formula, symmetry, case, functional, remark, result
FeCrSr4O6, "C2/m, no. 12", -0.8% uniaxial strain along [001], MACE-MPA-0 (machine-learned potential), -, strain-induced change in total energy 0.383 meV per atom; uniaxial tensile stress (negative in compression) -0.841 GPa
GaCa2BaO4F, "I4/mcm, no. 140", -3% biaxial strain in the (001) plane, PET-OMat-S (machine-learned potential), -, strain-induced change in total energy 16.64 meV per atom; average in-plane stress (tensile positive) -6.624 GPa
ordered Cd2PdGa0.5Al0.5, "P-6m2, no. 187", -1.2% biaxial strain in the (0001) plane, SevenNet-l3i5 (machine-learned potential), -, strain-induced change in total energy 2.612 meV per atom; average in-plane stress (tensile positive) -1.856 GPa
SnGe2SSe5, "Cm, no. 8", +1.6% biaxial strain in the (001) plane, PET-OMat-S+D3(BJ) (machine-learned potential), -, strain-induced change in total energy 4.479 meV per atom; average in-plane stress (tensile positive) 1.856 GPa
GaNa3I4, "I4/mmm, no. 139", -3% uniaxial strain along [110], AM05, -, strain-induced change in total energy 1.574 meV per atom; uniaxial tensile stress (negative in compression) -0.568 GPa
ZnNi3La2Sb4, "P-4m2, no. 115", +1% uniaxial strain along [110], PET-OMat-S (machine-learned potential), -, strain-induced change in total energy 0.514 meV per atom; uniaxial tensile stress (negative in compression) 0.748 GPa
Ti2CN, "C2/m, no. 12", -1.5% uniaxial strain along [100], GFN1-xTB (tight binding), -, strain-induced change in total energy 2.030 meV per atom; uniaxial tensile stress (negative in compression) -4.974 GPa
LaTiNi2Ge2, P-3m1, +1% biaxial strain in the (0001) plane, PET-OMat-S (machine-learned potential), -, strain-induced change in total energy 2.684 meV per atom; average in-plane stress (tensile positive) 2.410 GPa
GeBiSbTe4, "Cm, no. 8", -1.2% biaxial strain in the (100) plane, rev-vdW-DF2, -, strain-induced change in total energy 2.300 meV per atom; average in-plane stress (tensile positive) -0.880 GPa
Pd5Pt2Fe2Mn, "P4mm, no. 99", "-2.4% biaxial strain in the (001) plane, other dimensions held", SevenNet-0 (machine-learned potential), -, strain-induced change in total energy 19.75 meV per atom; average in-plane stress (tensile positive) -10.67 GPa
TlSe-type In0.5Ga0.5Te, "I4/mcm, no. 140", +3% uniaxial strain along [100], MACE-MPA-0 (machine-learned potential), -, strain-induced change in total energy 1.857 meV per atom; uniaxial tensile stress (negative in compression) 0.618 GPa
MnCuSrGe2, "I-4m2, no. 119", +3% uniaxial strain along [001], MACE-MPA-0 (machine-learned potential), -, strain-induced change in total energy 3.083 meV per atom; uniaxial tensile stress (negative in compression) 1.631 GPa
ordered Zn0.5Hg0.5S0.25Se0.75, "P3m1, no. 156", +1.6% biaxial strain in the (0001) plane, GAM, -, strain-induced change in total energy 3.036 meV per atom; average in-plane stress (tensile positive) 1.196 GPa
AlMo4GeC2, "P-6m2, no. 187", -1.2% biaxial strain in the (10-10) plane, PET-OMat-S (machine-learned potential), -, strain-induced change in total energy 3.926 meV per atom; average in-plane stress (tensile positive) -3.951 GPa
tetragonal WSrO4, -, "-3.6% biaxial strain in the (110) plane, other dimensions held", PBEsol, doubtful: two programs disagree under PBEsol, strain-induced change in total energy 23.46 meV per atom
NiPdMn2Sb2, "R3m, no. 160", "+2% biaxial strain in the (0001) plane, other dimensions held", MACE-MPA-0 (machine-learned potential), -, strain-induced change in total energy 9.668 meV per atom; average in-plane stress (tensile positive) 3.934 GPa
ordered CoGa0.8Al0.2, "P4/mmm, no. 123", +1.5% uniaxial strain along [110], r2SCAN+rVV10, -, strain-induced change in total energy 2.356 meV per atom; uniaxial tensile stress (negative in compression) 4.198 GPa
CuAg4Ba2Ge3, "P-4m2, no. 115", +1.5% biaxial strain in the (001) plane, SCAN, -, strain-induced change in total energy 2.716 meV per atom; average in-plane stress (tensile positive) 1.300 GPa
ordered Mg0.4Zn0.6S0.4Se0.6, "Imm2, no. 44", -1% biaxial strain in the (010) plane, PET-OMat-S (machine-learned potential), -, strain-induced change in total energy 1.472 meV per atom; average in-plane stress (tensile positive) -1.021 GPa
Ga4In3P6As, "R3m, no. 160", +2% biaxial strain in the (0001) plane, PET-OMAD-S (machine-learned potential), -, strain-induced change in total energy 7.806 meV per atom; average in-plane stress (tensile positive) 2.701 GPa
BaCF, C2/m, +3% shear strain between [100] and [010], PBEsol, -, strain-induced change in total energy 1.336 meV per atom; tangential stress 0.652 GPa
MoTi2ZrN4, "R3m, no. 160", -1.5% biaxial strain in the (0001) plane, PBEsol, -, strain-induced change in total energy 6.536 meV per atom; average in-plane stress (tensile positive) -6.783 GPa
TiSi4C5, "R3m, no. 160", "+2% uniaxial strain along [1-100], other dimensions held", PET-OMat-S (machine-learned potential), -, strain-induced change in total energy 5.401 meV per atom; uniaxial tensile stress (negative in compression) 7.726 GPa
Al2Co3, "R-3m, no. 166", +1.6% uniaxial strain along [0001], MACE-MPA-0 (machine-learned potential), -, strain-induced change in total energy 2.518 meV per atom; uniaxial tensile stress (negative in compression) 3.880 GPa
ordered Hg0.75Zn0.25S0.25Te0.75, "R3m, no. 160", +5.4% shear strain between [11-20] and [0001], SevenNet-0 (machine-learned potential), -, strain-induced change in total energy -3.133 meV per atom; tangential stress 0.432 GPa
AlPdMg2, "P4/mmm, no. 123", "-3.6% uniaxial strain along [100], other dimensions held", EAM (force field), -, strain-induced change in total energy 6.664 meV per atom; uniaxial tensile stress (negative in compression) -3.422 GPa
CuAuBr6, "R-3, no. 148", "-3% biaxial strain in the (0001) plane, other dimensions held", PET-OMat-S (machine-learned potential), -, strain-induced change in total energy 6.288 meV per atom; average in-plane stress (tensile positive) -1.248 GPa
Ge2Te5, C2/m, +1.8% shear strain between [100] and [010], SevenNet-l3i5 (machine-learned potential), -, strain-induced change in total energy 0.205 meV per atom; tangential stress 0.112 GPa
Al3PtTi2, "P63/mmc, no. 194", +1% biaxial strain in the (0001) plane, MS-B86bl, doubtful, strain-induced change in total energy 2.333 meV per atom; average in-plane stress (tensile positive) 2.445 GPa
MoGe2, "P6222, no. 180", +1.5% biaxial strain in the (0001) plane, HSE06, -, strain-induced change in total energy 6.901 meV per atom; average in-plane stress (tensile positive) 4.813 GPa
Cu2La3Ge4, "C2/m, no. 12", +2.4% uniaxial strain along [100], MACE-MPA-0 (machine-learned potential), -, strain-induced change in total energy 3.797 meV per atom; uniaxial tensile stress (negative in compression) 2.194 GPa
ordered W0.5Mo0.5, "Cmm2, no. 35", +2% biaxial strain in the (001) plane, EAM (force field), -, strain-induced change in total energy 18.69 meV per atom; average in-plane stress (tensile positive) 9.111 GPa